Simulation summary

| Compound | Space group | System | Theory | Result |
|---|---|---|---|---|
| Cs2GeTe2 | Ibam | - | AM05 | calculated lowest direct band-gap energy E_dir 1.571 eV |
| chromium pentafluoride | C2/m | - | rev-vdW-DF2 | net magnetic moment μ 0.17 Bohr magnetons per atom |
| chalcopyrite CdSnAs2 | I-42d | +3% biaxial strain in the (001) plane | mBEEF | E(ε) − E(0) 9.775 meV atom⁻¹; average in-plane stress (tensile positive) 1.879 GPa |
| BGa3Al3Sb7 | R3m | - | r2SCAN meta-GGA | cell length a 4.271 Å; cell length c 73.59 Å; ρ_calc 4.941 g/cm³; average nearest-neighbor distance ⟨dNN⟩ 2.583 Å |